DFT results

compound & space group & case & method & remark & atomic volume [A^3/atom] \\
\hline
hexagonal MnFrCl3 & P63/mmc, No. 194 & - & HSE & not the ground state & 31.1 \\
orthorhombic AlCo3W2 & Cmmm, No. 65 & -1.2% biaxial strain in the (001) plane & GGA-PBEsol & - & 12.1 \\
NaBiHf2O6 & Imm2 & +1% uniaxial strain along [001] & r²SCAN & - & 13.2 \\
tetragonal Sn4ZnSe5 & I4, No. 79 & - & PET-MAD-S 1.6 (machine-learned potential) & - & 26.4 \\
Ni5Al3 & Cmmm & +3% biaxial strain in the (010) plane & OFR2 & - & 11.5 \\
tetragonal Zn2CaSSe2 & I-4m2, No. 119 & - & r²SCAN & - & 25.1 \\
orthorhombic AlGa3PSb3 & Pmm2, No. 25 & - & r²SCAN & - & 26.6 \\
tetragonal Ag2Lu2Sr3O5Se2 & I4/mmm, No. 139 & - & r2SCAN+D3(BJ) & - & 18.0 \\
LuRu2 & Fd-3m & - & SevenNet-l3i5 (machine-learned potential) & - & 17.4 \\
Pb4SnS3Se2 & Imm2 & -2% biaxial strain in the (100) plane & LDA & - & 25.1 \\
rhombohedral RuLa2Ca & R-3m, No. 166 & - & HSE & - & 36.2 \\
tetragonal AgNiCaSi2 & I-4m2, No. 119 & - & HSE & - & 17.1 \\
Ba3GaO & Pm-3m & - & OFR2 & - & 30.8 \\
half-Heusler CoTiAs & - & at 16 GPa & SCAN & - & 13.2 \\
tetragonal Cu2MgSbS4 & I-42m, No. 121 & - & vdW-DF3-opt1 & - & 21.0 \\
tetragonal Bi3In4Se & I-42m, No. 121 & - & SevenNet-0 (machine-learned potential) & - & 38.4 \\